| formula | symmetry | case | expt. | theory | remark | result |
|---|---|---|---|---|---|---|
| Sc-Pt-Pd compound ScPtPd2 | P4/mmm, No. 123 | under an applied pressure of 15 GPa | - | HSE06 | - | volume 14.6 A^3/atom |
| Mn-Rh compound Mn3Rh | Pm-3m, No. 221 | +2.25% isotropic strain within the (001) plane | unstrained Mn3Rh (phase not stated): ordered moment 3.6 μB (for Mn, 77 K, neutron diffraction) | optB88-vdW | - | density of states within about 0.2 eV of the Fermi energy 1.533 states/eV per atom; mean Fermi velocity ⟨vF⟩ 3.258 10⁵ m/s; spin polarization near the Fermi level 13.42 %; largest single-site spin moment (m_max) 0.529 Bohr magnetons; strain energy Es 10.42 meV/atom; mean biaxial stress (tension positive) 7.451 GPa |
| Pb3Si4Ge7 | R3m, No. 160 | - | - | PBEsol | - | formation energy per atom 0.22 eV per atom |
| SnPb3SeTe3 | P4/mmm, No. 123 | - | - | PBEsol | - | formation energy per atom -0.38 eV per atom |
| LiZnPO4 | I-4 | - | - | PBEsol+U | - | calculated band-gap energy 4.58 eV |
| scandium tin sulfide Sc2SnS | R-3m, No. 166 | - | - | PBEsol | - | volume 20.1 A^3/atom |
| Y6P3TeSe2 | C2/m, No. 12 | in the unit cell of Sc6P3TeSe2 | - | r2SCAN | - | density of states within about 0.4 eV of the Fermi energy 0.286 states/eV per atom |
| Lu-Pt-Ag compound Lu2PtAg | P4/mmm, No. 123 | - | - | PBEsol | - | lowest Γ-point phonon frequency excluding acoustic modes (imaginary reported as negative) 73.75 cm-1; phonon-limited basal-plane resistivity at 300 K 17.19 μΩ cm; e-ph resistivity at 300 K (I ∥ c) 18.22 μΩ cm; λe-ph 0.550; average distance an electron travels between collisions at 300 K 5.714 nm |
| MgZr2Si | P4/mmm | - | - | LDA | - | volume 18.2 A^3/atom |
| tungsten silicide W3Si2 | P4/mbm, No. 127 | - | - | rMS-RPBEl | - | density of states within about 0.2 eV of the Fermi energy 0.481 states/eV per atom |
| lanthanum platinum arsenide LaPtAs | Cmcm, No. 63 | - | - | r2SCAN | - | density of states within about 0.4 eV of the Fermi energy 0.322 states/eV per atom |
| Zn2Cd3Se2Te3 | Imm2, No. 44 | - | - | HSE06 | - | volume 30.1 A^3/atom |
| InAl3P2As2 | Amm2 | +3.6% uniaxial strain along [100] | - | HSE06 | - | calculated band-gap energy 1.95 eV |
| Rb2Li2OBr2 | I4/mmm | - | - | PBEsol | - | lowest Γ-point phonon frequency excluding acoustic modes (imaginary reported as negative) -173.3 cm-1; orientationally averaged electronic relative permittivity εr,∞ 3.265; n∞ (orientational average) 1.807; refractive index difference ne − no 0.071 |
| Ni-Al compound NiAl2 | Immm, No. 71 | - | - | r2SCAN | - | density of states within about 0.4 eV of the Fermi energy 0.319 states/eV per atom; ω_max(Γ) of the simulation cell 421.2 cm-1 |
| Ta-Cu-Al compound Ta2CuAl | I4/mmm, No. 139 | - | - | PET-OMAD-S (machine-learned potential) | - | formation energy per atom -0.10 eV per atom |
| RbInC2O6 | R-3 | - | - | r2SCAN | doubtful | direction-averaged hole mass mh (harmonic mean) 3.732 m_e |
| Ti-Fe compound TiFe5 | F-43m, No. 216 | under an applied pressure of 5 GPa | - | PBEsol+DMFT | - | largest long-lived d-shell local moment in the paramagnetic state 2.415 Bohr magnetons; instantaneous d-shell moment (maximum over sites) 2.708 Bohr magnetons |
| Ni2GaSi | P4/mmm | - | - | SCAN+rVV10 | doubtful: it includes the strain energy of another functional's geometry | formation energy per atom -0.43 eV per atom |
| Ni-Cu-Al compound NiCuAl2 | P3m1, No. 156 | - | - | optB88-vdW | - | formation energy per atom -0.12 eV per atom |
| lithium aluminum gallium iodide Li2AlGaI8 | C2, No. 5 | under uniaxial strain of -0.75% in the [001] direction | - | DD-PBE0 | - | calculated lowest direct bandgap 4.878 eV |
| Ba6Se3TeS2 | C2/m, No. 12 | -1% isotropic strain within the (001) plane | - | PBEsol | - | calculated lowest direct bandgap 1.629 eV |
| Ti-Pt-Cu compound TiPtCu4 | F-43m, No. 216 | +1.5% [110]/[001] shear strain | - | PBEsol | without LO-TO splitting | maximum zone-center phonon frequency (no LO-TO splitting) 394 cm-1 |
| Ta-Mo compound TaMo3 | Fm-3m, No. 225 | - | - | MACE-MPA-0 (machine-learned potential) | - | volume 16.3 A^3/atom |